GeTe [F-43m, no. 216]
functional: r2SCAN
remark: doubtful: it includes the strain energy of another functional's geometry
energy relative to the rocksalt structure: 282.2 meV/atom

orthorhombic GeS [Pnma]
functional: rev-vdW-DF2
energy relative to the rocksalt structure: -42.16 meV/atom